formula, symmetry, case, functional, remark, result
Fe7Ge, I4/mmm, -, DFT-r2SCAN, -, electronic density of states near the Fermi level (within about 0.2 eV) 0.566 states/eV per atom; near-EF spin polarization -41.05 %; maximum local spin moment 2.906 μB
TlSe-type In0.5Ga0.5Se, -, +2.4% uniaxial strain along [110], DFT-HSE06, -, "computed minimum vertical band gap 0.381 eV; E(ε) − E(0) 1.459 meV atom⁻¹; σ (uniaxial, tension positive) 0.733 GPa"
tetragonal MnCo4Fe4, "I4/mmm, No. 139", -, DFT-PBEsol, doubtful; without LO-TO splitting, maximum zone-center phonon frequency (no LO-TO splitting) 292 1/cm
tetragonal Ta2PdSi2, "P4/mbm, No. 127", -, SevenNet-l3i5 (machine-learned potential), -, wavenumber of the lowest-lying optical phonon at the Brillouin zone centre (negative if imaginary) 68.86 1/cm